DFT results

r2SCAN+rVV10 gives a Pca2_1 Hf₀.₅Zr₀.₅O₂ (110) slab in vacuum (8 cation layers) ([001] polar axis, layer-by-layer Hf/Zr ordering, adsorbate-free (2×1) cell) (remark: not checked against measurements) an interlayer spacing between cation layers 1 and 2 (numbered from the surface, averaged over both faces) of 1.296 angstrom, an interlayer spacing between cation layers 2 and 3 (numbered from the surface, averaged over both faces) of 2.226 angstrom, an interlayer spacing between cation layers 3 and 4 (numbered from the surface, averaged over both faces) of 1.483 angstrom and an interlayer spacing between cation layers 4 and 5 (numbered from the surface, averaged over both faces) of 2.130 angstrom.
r2SCAN+rVV10 gives a (111)-cut slab of cubic HfO₂ (P4̄3m) with 5 cationic layers and vacuum on both sides (substitutional NH on O sites, 2 per side per 44 Å² cell) (remark: not checked against measurements; the film left that phase as it relaxed, and what it became depends on the search; sensitive to the arrangement of H) a cation sublattice layer spacing L1–L2 (L1 at the face with the higher vacuum level E_vac) of 2.917 angstrom, a cation sublattice layer spacing L2–L3 (L1 at the face with the higher vacuum level E_vac) of 2.978 angstrom, a cation sublattice layer spacing L3–L4 (L1 at the face with the higher vacuum level E_vac) of 2.970 angstrom and a cation sublattice layer spacing L4–L5 (L1 at the face with the higher vacuum level E_vac) of 2.967 angstrom.